DFT results

Formula, Space group, Theory, Enthalpy of mixing ΔH_mix from the Pm-3n end members Nb3Ge and Nb3Ga [meV per atom]
Nb6GaGe, "Pm-3, No. 200", MACE-MPA-0 (machine-learned potential), 0.700